Calculations on a C atom (bonded to 2 H, N and C) of intact adsorbed BuNH2 on Mo(110), with half a layer of O in threefold hollows (2×1) (coverage 0.89 per nm²) with r2SCAN ΔSCF on r2SCAN+rVV10 geometries (remark: not checked against measurements) yield a core-level C 1s binding-energy shift (relative to C bonded to 2 H, N and C in gaseous BuNH2, after adding the adsorbate-free surface's work function) of -0.28 eV, an initial-state part of the C 1s shift (relative to C bonded to 2 H, N and C in gaseous BuNH2, after adding the adsorbate-free surface's work function) of 1.68 eV and a final-state (screening) part of the C 1s shift (relative to C bonded to 2 H, N and C in gaseous BuNH2, after adding the adsorbate-free surface's work function) of -1.96 eV.
With PBEsol ΔSCF on r2SCAN+rVV10 geometries, we obtain for a C atom (in C11H13Hf; bonded to H, 2 C and Hf; one of 10 alike) of the adsorbed product of the step O-H* + HfCp2Me2 → O-Hf(C5H5)2Me* + CH4 on (101) surface of α-cristobalite SiO2 with a single-silanol density of 4.9 nm⁻² (coverage 0.61 per nm²) (remark: not checked against measurements; the product may have lower forms) a core-level C 1s binding-energy shift (relative to C bonded to H, 2 C and Hf in gaseous HfCp2Me2) of -0.02 eV.
With PBEsol ΔSCF on r2SCAN+rVV10 geometries, we obtain for a C atom (in CH3; bonded to 3 H, and to 2 Ru of the surface) of reacted SiMe3(NHSiMe3) (split into C5H16NSi2 (on Ru) and CH3 (on Ru)) on pristine RuAl (110) facet (coverage 1.00 per nm²) (remark: not checked against measurements; other products may be lower) a core-level C 1s binding-energy shift (relative to C bonded to 3 H and Si in gaseous SiMe3(NHSiMe3), after adding the adsorbate-free surface's work function) of -0.89 eV.
Calculations on a C atom (bonded to H, 2 C and Ru, and to Si of the surface) of intact adsorbed RuCp2 on bare β-Si3N4(0001) (coverage 0.67 per nm²) with PBEsol ΔSCF on r2SCAN+rVV10 geometries (remark: not checked against measurements; the surface is metastable, as it has a lower form; partly dissociated, with a bond stretched by over 18%) yield a core-level C 1s binding-energy shift (relative to C bonded to H, 2 C and Ru in gaseous RuCp2) of 0.80 eV.
With PBEsol ΔSCF on r2SCAN+rVV10 geometries, we obtain for a C atom (in C2H5; bonded to 2 H and C, and to Al of the surface; one of 2 alike) of reacted AlEt3 (split into C2H5Al (on O) and 2 × C2H5 (on Al)) on pristine α-Al2O3(0001) (coverage 0.73 per nm²) (remark: not checked against measurements; other products may be lower) a core-level C 1s binding-energy shift (relative to C bonded to 2 H, C and Al in gaseous AlEt3) of -1.73 eV.
Calculations on a C atom (in CH3; bonded to 3 H, and to Si of the surface) of reacted ZnMe2 (split into CH3Zn (on Si) and CH3 (on Si)) on H/Si(100)-(2×1) (1 ML, one H per dimer atom) (coverage 0.85 per nm²) with PBEsol ΔSCF on r2SCAN+rVV10 geometries (remark: not checked against measurements; other products may be lower) yield a core-level C 1s binding-energy shift (relative to C bonded to 3 H and Zn in gaseous ZnMe2) of -0.71 eV.
With r2SCAN ΔSCF on r2SCAN+rVV10 geometries, we obtain for a C atom (in CH3; bonded to 3 H, and to O of the surface) of reacted AlMe2Cl (split into CH3AlCl (on O) and CH3 (on O)) on bare amorphous InGaZnO4 (coverage 0.86 per nm²) (remark: not checked against measurements; one small patch, and a learned potential made the glass; other products may be lower) a core-level C 1s binding-energy shift (relative to C bonded to 3 H and Al in gaseous AlMe2Cl) of 2.67 eV, an initial-state part of the C 1s shift (relative to C bonded to 3 H and Al in gaseous AlMe2Cl) of 3.31 eV and a final-state (screening) part of the C 1s shift (relative to C bonded to 3 H and Al in gaseous AlMe2Cl) of -0.64 eV.
Calculations on a C atom (bonded to 3 H and Si; C-Si 1.86 Å; one of 2 alike) of intact adsorbed SiMe3(NMe2) on (2×2)-O/Ru(0001) (0.25 ML, hcp hollow) (coverage 0.99 per nm²) with r2SCAN ΔSCF on r2SCAN+rVV10 geometries (remark: not checked against measurements; the hole is probably overscreened in this small cell) yield a core-level C 1s binding-energy shift (relative to C bonded to 3 H and Si in gaseous SiMe3(NMe2), after adding the adsorbate-free surface's work function) of -0.11 eV and a final-state (screening) part of the C 1s shift (relative to C bonded to 3 H and Si in gaseous SiMe3(NMe2), after adding the adsorbate-free surface's work function) of -1.46 eV.
Calculations on a C atom (bonded to 2 H, C and Ru; one of 2 alike) of intact adsorbed tricarbonyl(2,3-dimethylbutadiene)ruthenium on hydroxyl-covered monoclinic HfO2(-111) with OH densities of 2.3 nm⁻² (terminal) and 2.3 nm⁻² (bridging) (coverage 0.76 per nm²) with r2SCAN ΔSCF on r2SCAN+rVV10 geometries (remark: not checked against measurements) yield a core-level C 1s binding-energy shift (relative to C bonded to 2 H, C and Ru in gaseous Ru(dmbd)(CO)3) of -0.01 eV, an initial-state part of the C 1s shift (relative to C bonded to 2 H, C and Ru in gaseous Ru(dmbd)(CO)3) of 0.80 eV and a final-state (screening) part of the C 1s shift (relative to C bonded to 2 H, C and Ru in gaseous Ru(dmbd)(CO)3) of -0.81 eV.
With PBEsol ΔSCF on r2SCAN+rVV10 geometries, we obtain for a C atom (bonded to H, 2 C and Ru; one of 7 alike) of intact adsorbed Ru(EtCp)2 on clean monoclinic ZrO2(-111) surface (coverage 0.75 per nm²) (remark: not checked against measurements) a core-level C 1s binding-energy shift (relative to C bonded to H, 2 C and Ru in gaseous Ru(EtCp)2, 1.43, 1.43 and 2.18 Å from its heavy neighbours) of 0.06 eV.
Calculations on a C atom (bonded to 3 C and Pt) of intact adsorbed Pt(MeCp)Me3 on bare Ir(111) surface (coverage 0.98 per nm²) with RPBE ΔSCF on r2SCAN+rVV10 geometries (remark: not checked against measurements) yield a core-level C 1s binding-energy shift (relative to C bonded to 3 C and Pt in gaseous Pt(MeCp)Me3, after adding the adsorbate-free surface's work function) of -0.58 eV.
With PBEsol ΔSCF on HSE06 geometries, we obtain for a C atom (bonded to 1 H at 1.11 Å and 3 Si at 1.90 to 1.91 Å; bonded to the added H; 3.6 Å into the 4H-SiC from the interface at the Si face (0001) of 4H-SiC) at interstitial H (charge +1; 4.5 Å into the 4H-SiC from the interface at the Si face (0001) of 4H-SiC) in a stack of SiO2/4H-SiC stack with (0001) and (000-1) interfaces (remark: atoms' shifts narrowly missed their lab check; one small model of the interface) a core-level C 1s binding-energy shift (relative to the same atom without the defect) of 1.05 eV, an initial-state part of the C 1s shift (relative to the same atom without the defect) of 1.07 eV and a final-state (screening) part of the C 1s shift (relative to the same atom without the defect) of -0.02 eV.
With PBEsol ΔSCF on r2SCAN+rVV10 geometries, we obtain for a C atom (bonded to 3 H and C; one of 2 alike) of intact adsorbed acetone on bare CoSi2(111), ending in a Si-Co-Si trilayer (coverage 0.91 per nm²) (remark: not checked against measurements; a bond of the surface opens) a core-level C 1s binding-energy shift (relative to C bonded to 3 H and C in gaseous acetone, after adding the adsorbate-free surface's work function) of -1.73 eV.
Calculations on a C atom (in C6H5S; bonded to H and 2 C, and to Co of the surface; C-C 1.43 to 1.44 Å, C-surface Co 2.04 Å; one of 2 alike) of reacted PhSH (split into C6H5S (on Co) and H (on Co)) on bare Co(0001) surface (coverage 1.19 per nm²) with RPBE ΔSCF on r2SCAN+rVV10 geometries (remark: not checked against measurements; other products may be lower) yield a core-level C 1s binding-energy shift (relative to C bonded to H and 2 C in gaseous PhSH, 1.39 and 1.39 Å from its heavy neighbours, after adding the adsorbate-free surface's work function) of -1.15 eV.
With r2SCAN ΔSCF on r2SCAN+rVV10 geometries, we obtain for a C atom (bonded to 2 H, C and Ru, and to 2 W of the surface) of intact adsorbed (2,4-dimethylpentadienyl)(ethylcyclopentadienyl)ruthenium on bare W(110) (coverage 0.88 per nm²) (remark: not checked against measurements; partly dissociated, with a bond stretched by over 18%) a core-level C 1s binding-energy shift (relative to C bonded to 2 H, C and Ru in gaseous Ru(EtCp)(dmpd), after adding the adsorbate-free surface's work function) of 0.51 eV, an initial-state part of the C 1s shift (relative to C bonded to 2 H, C and Ru in gaseous Ru(EtCp)(dmpd), after adding the adsorbate-free surface's work function) of 3.13 eV and a final-state (screening) part of the C 1s shift (relative to C bonded to 2 H, C and Ru in gaseous Ru(EtCp)(dmpd), after adding the adsorbate-free surface's work function) of -2.62 eV.
With HSE06 ΔSCF on r2SCAN+rVV10 geometries, we obtain for a C atom (in C5H7O2; bonded to 2 C and O) of reacted acetylacetone (enol) (split into C5H7O2 (on Al and N) and H (on N)) on pristine AlN (10-10) facet (coverage 1.08 per nm²) (remark: not checked against measurements; other products may be lower) a core-level C 1s binding-energy shift (relative to C bonded to O and 2 C in gaseous Hacac, 1.31, 1.38 and 1.49 Å from its heavy neighbours) of -2.67 eV.
Calculations on a C atom (in C9H24HfN3; bonded to 3 H and C; C-C 1.51 Å; one of 2 alike) of the adsorbed product of the step Hf(NEtMe)4 → Hf(NEtMe)3* + NEtMe* on bare Ge(100) slab with p(2×2) dimer buckling (coverage 0.78 per nm²) with PBEsol ΔSCF on r2SCAN+rVV10 geometries (remark: not checked against measurements; the product may have lower forms) yield a core-level C 1s binding-energy shift (relative to C bonded to 3 H and C in gaseous Hf(NEtMe)4) of -0.64 eV.
With RPBE ΔSCF on r2SCAN+rVV10 geometries, we obtain for a C atom (bonded to 3 H and N; one of 6 alike) of intact adsorbed SiH(NMe2)3 on pristine TiN (100) facet (coverage 0.86 per nm²) (remark: not checked against measurements; the hole is probably overscreened in this small cell) a core-level C 1s binding-energy shift (relative to C bonded to 3 H and N in gaseous SiH(NMe2)3, after adding the adsorbate-free surface's work function) of -1.88 eV.